Simulation summary

According to r2SCAN, HfMoSi2C4 in No. 156 ((0001) plane strained biaxially by -3%) (remark: doubtful) has an average DOS within approximately ±0.2 eV of the Fermi level of 0.246 states/eV per atom.
According to PBE, Hf5CO4 in No. 166 has an average DOS within approximately ±0.2 eV of the Fermi level of 0.367 states/eV per atom.
At the revTPSS level, InGaPBi in Pmm2 shows an average DOS within approximately ±0.2 eV of the Fermi level of 0.137 states/eV per atom.
At the r2SCAN level, TaWCo6 in No. 123 ((001) plane strained biaxially by -3.6%) shows an average DOS within approximately ±0.2 eV of the Fermi level of 0.906 states/eV per atom.
According to PBE, RuNi2Ge6 in No. 164 (remark: doubtful) has an average DOS within approximately ±0.2 eV of the Fermi level of 0.434 states/eV per atom.
At the LDA level, CsB2C6 in Amm2 (+0.8% uniaxial strain along [010]) (remark: doubtful: the k-mesh, or the interpolation on it, may be too coarse) shows an average DOS within approximately ±0.2 eV of the Fermi level of 0.236 states/eV per atom.
According to r2SCAN, Ag3Sb in Pmm2 (+2% biaxial strain in the (100) plane) has an average DOS within approximately ±0.2 eV of the Fermi level of 0.319 states/eV per atom and an average in-plane stress (tensile positive) of 1.922 GPa.
At the r2SCAN level, Zr2Ir3Pt3B2 in P4mm shows an average DOS within approximately ±0.2 eV of the Fermi level of 0.376 states/eV per atom.
According to PBE, AgTe3 in No. 229 (uniaxially strained by +1.5% along [111]) (remark: doubtful) has an average DOS within approximately ±0.2 eV of the Fermi level of 0.417 states/eV per atom and a ⟨vF⟩ of 8.059 10⁵ m/s.
According to PBE, LuInN2 in No. 123 (remark: doubtful) has an average DOS within approximately ±0.2 eV of the Fermi level of 0.014 states/eV per atom.
At the LDA level, FeB-type TiSi in Pnma (-2.4% uniaxial strain along [010]) shows an average DOS within approximately ±0.2 eV of the Fermi level of 0.348 states/eV per atom.
According to LAK, CoPtCu in No. 107 has an average DOS within approximately ±0.2 eV of the Fermi level of 0.456 states/eV per atom, a ⟨vF⟩ of 5.275 10⁵ m/s, a spin polarisation in the vicinity of the Fermi level of -34.56 % and a largest atomic spin magnetic moment of 2.189 μ_B.
At the PBE level, Pt2PdNiGe4 in No. 6 shows an average DOS within approximately ±0.2 eV of the Fermi level of 0.310 states/eV per atom.
At the PBEsol level, Ag2PdPbO4 in No. 119 shows an average DOS within approximately ±0.2 eV of the Fermi level of 0.435 states/eV per atom.
At the rev-vdW-DF2 level, WHfS3Te in No. 156 (with the lattice vectors of WMoS3Te) shows an average DOS within approximately ±0.2 eV of the Fermi level of 0.602 states/eV per atom.
At the r2SCAN level, TaAl in No. 166 shows an average DOS within approximately ±0.2 eV of the Fermi level of 0.575 states/eV per atom.
At the PBE level, W3Ag in No. 10 ((001) plane strained biaxially by +0.5%) shows an average DOS within approximately ±0.2 eV of the Fermi level of 0.657 states/eV per atom, an E(ε) − E(0) of 0.774 meV atom⁻¹ and an average in-plane stress (tensile positive) of 1.584 GPa.
At the PBEsol level, Au2Cu2InSn in I4mm (+2.25% shear strain between [110] and [001]) shows an average DOS within approximately ±0.2 eV of the Fermi level of 0.296 states/eV per atom, an E(ε) − E(0) of 1.061 meV atom⁻¹ and a shear stress component of 0.851 GPa.
At the r2SCAN level, AgCu2Al3 in No. 10 shows an average DOS within approximately ±0.2 eV of the Fermi level of 0.292 states/eV per atom.
According to WC, InVTe4 in No. 187 has an average DOS within approximately ±0.2 eV of the Fermi level of 0.759 states/eV per atom, a spin polarisation in the vicinity of the Fermi level of 7.73 % and a largest atomic spin magnetic moment of 1.377 μ_B.
According to TPSS, MgSn3S4 in No. 166 has an average DOS within approximately ±0.2 eV of the Fermi level of 0.025 states/eV per atom.
At the LDA level, NbPtNi2Si4 in No. 6 shows an average DOS within approximately ±0.2 eV of the Fermi level of 0.420 states/eV per atom.
At the SCAN level, anti-NiAs-type niobium mononitride ((10-10) plane strained biaxially by -1%) shows an average DOS within approximately ±0.2 eV of the Fermi level of 0.175 states/eV per atom, a ⟨vF⟩ of 4.870 10⁵ m/s, an E(ε) − E(0) of 3.723 meV atom⁻¹ and an average in-plane stress (tensile positive) of -7.198 GPa.
According to PBE, KPrH2 in No. 164 has an average DOS within approximately ±0.2 eV of the Fermi level of 1.592 states/eV per atom, a ⟨vF⟩ of 1.134 10⁵ m/s, a spin polarisation in the vicinity of the Fermi level of 67.79 % and a largest atomic spin magnetic moment of 2.305 μ_B.
According to PBEsol, a sheet of GeBiInTe4 has an average DOS within approximately ±0.2 eV of the Fermi level of 0.330 states/eV per atom.
According to PBE+D3(BJ), HfMoS4 in No. 6 has an average DOS within approximately ±0.2 eV of the Fermi level of 0.544 states/eV per atom.
According to PBEsol, InZnAs in No. 216 (with the lattice vectors of LiZnAs) has an average DOS within approximately ±0.2 eV of the Fermi level of 0.265 states/eV per atom and a ⟨vF⟩ of 11.22 10⁵ m/s.
According to PBE, a sheet of Nb2Pt2S4Te3Se has an average DOS within approximately ±0.2 eV of the Fermi level of 0.571 states/eV per atom.
At the MS2 level, ScNi2Si2 in No. 139 shows an average DOS within approximately ±0.2 eV of the Fermi level of 0.690 states/eV per atom.
At the PBEsol level, ZnWO3 in R-3c (+1.5% uniaxial strain along [11-20]) shows an average DOS within approximately ±0.2 eV of the Fermi level of 0.403 states/eV per atom, an E(ε) − E(0) of 1.770 meV atom⁻¹ and a uniaxial normal stress (compression negative) of 3.846 GPa.
At the r2SCAN+D3(BJ) level, La3Sn in No. 221 shows an average DOS within approximately ±0.2 eV of the Fermi level of 1.352 states/eV per atom and a ⟨vF⟩ of 3.408 10⁵ m/s.
At the LDA level, T-La2CuO4 in I4/mmm shows an average DOS within approximately ±0.2 eV of the Fermi level of 0.174 states/eV per atom.